Computed values

* MgCuGa (I4mm): RPA@r2SCAN E_f -0.08 eV/atom